First-principles data

| Crystal | Space group | Case | Functional | Remark | Result |
|---|---|---|---|---|---|
| Ru(0001) surface with a 1/4 ML p(2×2) oxygen adlayer in hcp hollow sites | - | F atom (bonded to C, and to Ru of the surface) of intact adsorbed CH2F2, coverage 0.99 per nm² | RPBE ΔSCF on r²SCAN+rVV10 geometries | its lab check passed, but had no case like this | binding energy of the F 1s photoemission line (zero at the Fermi level, calibrated using one measured line) 686.77 eV |
| F-covered amorphous SiO2 (4.1 F atoms/nm²) | - | ligand transfer F* + GaCl3 → Cl* + GaFCl2, which hands Cl to a top Si atom (originally bonded to 3 O and 1 F), 1.45 nm² cell | ωB97M-V//r²SCAN+rVV10 | r2SCAN+rVV10 missed its lab check on barriers; one patch of a glass that a learned potential made; the surface is metastable, as it has a lower form | forward activation barrier starting from the adsorbed reactant 1.28 eV; ΔETS (relative to the separated reactants) 0.57 eV; reverse reaction barrier with the products still adsorbed 0.68 eV; effective barrier including desorption, defined as the largest rise from any state to a later state 1.62 eV |
| bare Al(111) | - | band of the antisymmetric Al-O stretch of O bonded to three Al (the lower in wavenumber of 2 such; one mode per cell) at the reacting site after the step MoO2Cl2 → MoOCl2* + O*, 1.1 nm² cell | rev-vdW-DF2 | the product may have lower forms | average length of the bonds undergoing the stretching vibration 1.852 Å |
| AlN (aluminum nitride) | P6_3mc, no. 186 | Al vacancy at the perfect basal screw dislocation, Burgers vector 1/3⟨11-20⟩, line along ⟨11-20⟩, core structure: shuffle set, in the middle of a six-membered ring, one defect per 12.4 Å of line | DFT (r2SCAN) | - | distance of the lowest-energy site from the dislocation core centre, charge state -1 1.4 Å |
| (111) face of bare platinum | - | ordered monolayer of the sulfonic acid C12H26O3S (R-SO3H → RSO3* + ½ H2, R = dodecyl), 5 molecules per nm², 1 per cell | optB88-vdW on rev-vdW-DF2 geometries | this kind of calculation missed its lab check; such changes were mostly too negative; noisy by about 0.05 eV; includes a rearrangement of the surface | work function change upon coating -2.43 eV |
| regular Si-N bond close to the interface between nitrided SiO2 and polar-face 4H-SiC | - | 0.3 Å into the amorphous SiO2 from interface 1, the Si face, (0001), of 4H-SiC against nitrided SiO2, total charge 0, reaction: Si-N + HF → Si-F + H-N | DFT (r2SCAN) | one path at one site in one model; an end point may not be fully relaxed; the path dips below its start; not checked against measurements | reaction energy 0.40 eV |
| O interstitial near where Al2SiO5 meets the (0001) face of GaN | - | 1.3 Å into the amorphous Al2SiO5 from interface 2, the N face, (000-1), of GaN against Al2SiO5, bonded to 2 Al + 1 Si at charge +2, bonded to 3 Al at charge -2, Fermi level at the VBM of GaN, against O2 molecules | DFT (r2SCAN) | one site in one model; the defect moves or rebonds away from this site; not checked against measurements | formation energy (q = +1) -0.07 eV; formation energy (q = 0) -0.31 eV |
| S diffusion along the Σ = 5 symmetrical [001] tilt boundary on the (310) plane in body-centred cubic Mo | - | - | DFT (r2SCAN) | this method missed its lab check | Ea along [001], with any defect formation energy included 1.34 eV; Ea along [1-30], with any defect formation energy included 1.34 eV; change in diffusion activation energy from bulk to boundary (direction of lowest activation energy) -1.55 eV; activation energy in the easiest direction minus the bulk value, plus the segregation energy -3.80 eV |
| 4H-silicon carbide | P6_3mc, no. 186 | Ca dopant on a Si site (CaSi), 4H polytype, charge 0, spin 1, on the quasi-cubic site of Si, about Cs symmetry, nucleus: C with 4 Si at 1.87 to 1.90 Å, 2.76 Å from the atom with the most spin, mean of 2 alike | PBEsol on HSE06 geometries | - | isotropic ¹³C hyperfine coupling constant 6.11 MHz; anisotropic ¹³C HFC A_aniso (A∥ = A_iso + 2A_aniso) 3.52 MHz; net spin within the atom's Voronoi cell 0.063 electrons |
| amorphous InGaZnO4 with 6.9 OH/nm² | - | band of the bend of OH bonded to two Zn (one mode per cell) at the reacting site after the step O-H* + O-SiH3* → (O)2SiH2* + H2 (earlier: SiH3(NiPr2) binds at O-H and loses NiPr2 as HNiPr2), 1.2 nm² cell | rev-vdW-DF2 | not checked against measurements; one small patch, and a learned potential made the glass; the product may have lower forms | surface-normal component of the infrared intensity per cell 3.4 km/mol |
| fluorinated wurtzite ZnO(0001), with 5.6 bridging F per nm² | - | Cl atom (bonded to 3 Zn of the surface) of reacted SiMe3Cl (split into C3H9FSi (with F from the slab, with no bond to the surface) and Cl (on Zn)), coverage 0.92 per nm² | HSE06 ΔSCF on r²SCAN+rVV10 geometries | its lab check passed, but had no case like this; the slab has an unscreened polarization field; the slab's own field lowers the top's lines by roughly 0.2 eV against the substrate's; other products may be lower | Cl 2p3/2 core ionization energy (relative to the vacuum level of the surface with no adsorbate, calibrated using one experimental peak) 204.31 eV |
| amorphous 1:2:1 indium-gallium-zinc oxide | - | O atom (neighbours Ga at 1.88 Å (which has 4 O), In at 2.07 Å (4 O), Zn at 2.09 Å (4 O), Ga at 2.11 Å (5 O); 2.47 Å from the defect) at an O vacancy (charge +2; the missing O was bonded to 2 In, 1 Ga and 1 Zn; nearest metals Ga at 2.1 Å, In at 2.3 Å, Zn at 2.6 Å, In at 3.1 Å and Zn at 3.3 Å), 1 eV broadening, energy scale calibrated to ZnO's measured peak | r²SCAN with a full core hole | not checked against measurements; a learned potential made the glass | O K-edge XANES peak height (absolute cross section, peak 1 of 3) 1.21 Mb; peak absorption cross section at the oxygen K edge (2nd peak out of 3) 0.54 Mb; photoabsorption cross-section σ at the 3rd of 3 O K-edge peaks 0.37 Mb |